{"formula": "TlInO4H2", "sg": "R-3m", "case": "(10-14) surface", "xc": "r2SCAN+rVV10", "surface energy γ [J m-2]": 0.74}
{"formula": "GaNbO2", "sg": "P2_1/m", "xc": "r2SCAN", "net spin moment [μB/atom]": 0.00}
{"formula": "Mo4Te3", "sg": "P2_1/m", "xc": "r2SCAN+rVV10", "ρ [g/cm^3]": 7.28, "decomposition energy (negative if stable) [meV per atom]": 65, "cohesive energy per atom [eV per atom]": 4.66, "density of states at the Fermi level [per eV per atom]": 0.42}
{"formula": "Pt2GaB2", "sg": "P-1", "xc": "r2SCAN", "formation energy from the elements [eV per atom]": -0.19}
{"formula": "Mo5O14Cl2", "sg": "P2_1", "xc": "r2SCAN+rVV10", "G [GPa]": 26, "modulus of elasticity [GPa]": 58}
{"formula": "TiFeSb", "sg": "F-43m", "xc": "r2SCAN", "G [GPa]": 65, "modulus of elasticity [GPa]": 160}
{"formula": "CsSb(1 0 0) surface", "sg": "P2_1/c", "xc": "r2SCAN+rVV10", "VBM depth below vacuum [eV]": 2.25}
{"formula": "Cu2CrO5", "sg": "I4_1/a", "xc": "r2SCAN+U", "formation energy from the elements [eV per atom]": -1.16}